First-principles data

According to rVV10, substitutional Se on the Te site in RhTe₆Br₃ in R3̄c (8.33% Se substitution) has a calculated largest eigenvalue gap in the neighborhood of the Fermi level of 0.849 eV and a calculated occupied-unoccupied gap of 0.849 eV.
At the r2SCAN+SOC level, Cl substituting for Se (next to 3 Ta) in a sheet of TaMoSe4 (1 in 24) shows a calculated largest eigenvalue gap in the neighborhood of the Fermi level of 0.933 eV and a calculated occupied-unoccupied gap of 0.000 eV.
At the r2SCAN+rVV10 level, a neutral Al-on-Co antisite defect in CoGa₄Al in I4/mcm (supercell of 24 atoms) shows a density of states N(E) averaged over approximately EF ± 0.4 eV of 0.265 states/eV per atom.
According to DFT-PBEsol, a neutral missing Fe atom in FeCoPtNi₅ in P4/mmm (32-atom cell, μi = μi(pure element)) has a defect formation energy of 2.15 eV.
According to DFT (LDA), Ag₂Cu₇ in Immm has a density of states N(E) averaged over approximately EF ± 0.2 eV of 0.275 states/eV per atom.
According to PET-OMAD-S (machine-learned potential), a neutral missing Zn atom (site 3 of 7) in Zn₇S₆Se in Cm (28-atom cell, μi = μi(pure element)) has a defect formation energy of 4.12 eV.
At the DFT-PBEsol level, CdNiF₄ in Cmmm shows a K0 of 103 GPa.
At the rVV10 level, a 2D form of WMoTe₄ in Cmm2 (3-layer) (remark: doubtful) shows a directionally averaged hole effective mass (harmonic mean) of 2.145 m_e.